crystal & symmetry & system & functional & remark & result \\
\hline
Na-Al co-doped wurtzite ZnO with 4.17% Na and 4.17% Al on the cation sites & - & σ = 0, single SQS configuration, Zn₄₄Na₂Al₂O₄₈ & r2SCAN & the same calculation in HSE06 missed its lab check & computed band gap (counting any defect levels) 1.31 eV \\
aqueous cleavage of the Ti-O bond of Ti(OH)3-OSi(OH)3 (a cluster model of a silicate of Ti) by water & - & hydrolysis in pure H₂O, 3 explicit waters in addition to the reactants & LC-ωPBE-D3(BJ)/SMD//B3LYP-D4 & this method missed its lab check; the change with temperature is unreliable; the metal has fewer neighbors than in many solids, so may react far more easily than its film; the metal may hold too few waters; ωB97M-V's barriers on metals are below measured ones; forms with a further bridge, which can be much lower, were left out & log10 of the Eyring rate per bond in s⁻¹ (80 °C, in pure water) 6.5; log10 of the Eyring rate per bond in s⁻¹ (160 °C, in pure water) 5.9 \\
an adlayer of CH2CHCHCH2 on Ru(0001) & - & 1.02 nm² cell & RPBE//rev-vdW-DF2 & a forced packing, past saturation & mean adsorption energy per adsorbate (negative if bound) (4.9 per nm²) 0.37 eV \\
F-terminated amorphous HfO₂ (6.7 F nm⁻²) & - & reaction F* + aniline → NHPh* + HF, 1.19 nm² supercell & optB88-vdW//r²SCAN+rVV10 & not checked against measurements; one patch of a glass that a learned potential made; the slab has a lower form & reaction energy (from the separated reactants to the adsorbed products) -0.03 eV; reaction energy (from the separated reactants to the separated products) 1.08 eV; desorption energy of the gaseous product 1.10 eV \\
calcium-doped Hf₀.₅Zr₀.₅O₂ in the polar Pca2_1 phase, Ca on 3.12% of cation sites with compensating V_O on 1.56% of O sites & - & (111) layer under equibiaxial strain of +1%, one Zr₁₆Hf₁₅CaO₆₃ special quasi-random cell, domain-wall-free switching through Pbcm with oxygen displaced across the cation layers & r²SCAN+rVV10 & - & mean travel of the anions relative to the cations 0.722 Å; effective charge of an anion over its travel -2.01 e \\
single Pt adatom on a pseudomorphic Ru overlayer two atomic layers thick on Pt(111) & - & - & r²SCAN+rVV10 & this method missed its lab check on metal adatoms; the added element's arrangement is assumed & adsorption energy from the free atom (negative if bound) -5.692 eV \\
wurtzite AlN with 8.33% B on the cation sublattice, the B atoms filling neighboring basal planes in turn & - & fully relaxed Al₄₄B₄N₄₈ supercell, single-domain & r2SCAN & not checked against measurements & elastic constant C11 404 GPa; elastic constant C12 135 GPa; elastic constant C13 110 GPa; elastic constant C33 396 GPa; elastic constant C44 125 GPa \\
amorphous phase of In-Ga-Zn-O with 2:1:2 cation stoichiometry & - & O atom (bonded to 1 In, 1 Ga and 2 Zn; 2.79 Å from the defect) at interstitial H (charge -1; as H on metal; nearest metals Zn at 1.5 Å, Zn at 1.9 Å, Zn at 2.3 Å, In at 2.7 Å and Zn at 3.3 Å) & HSE06 on r²SCAN geometries & such values missed their lab check; a learned potential made the glass; usually not the lowest form at this charge; includes a lasting rearrangement of the glass & quadrupole coupling C_Q of ¹⁷O -2.97 MHz \\
gas-phase dissociative electron attachment e⁻ + EtC≡CEt → CH3CHCCCH2CH3 + H⁻ & - & parent molecule: 3-hexyne & B2GP-PLYP-D3(BJ)//ωB97X-D3(BJ) & not checked against measurements & thermochemical threshold energy at 0 K 3.15 eV \\
zirconium(IV) oxide & Pca2₁, #29 & Ir at the Zr position (Ir_Zr) & HSE06 & - & emission width at 300 K (electron capture at charge 0) 0.66 eV \\
electron-induced fragmentation of a free Ag(PF₃) molecule into a singly charged silver cation, neutral PF₃ and 2 outgoing electrons & - & - & ωB97M-V//ωB97X-D3(BJ) & not checked against measurements & thermochemical threshold energy at 0 K 7.31 eV \\
amorphous phase of In-Ga-Zn-O with 3:1:2 cation stoichiometry & - & O atom (bonded to 2 In and 1 Zn; 2.81 Å from the defect) at interstitial H (charge +1; as a hydroxyl; nearest metals In at 2.4 Å, In at 2.6 Å, In at 2.8 Å, In at 2.9 Å and In at 3.4 Å) & HSE06 on r²SCAN geometries & such values missed their lab check; a learned potential made the glass; the sign means little, as η is near 1 & quadrupole coupling C_Q of ¹⁷O 3.30 MHz \\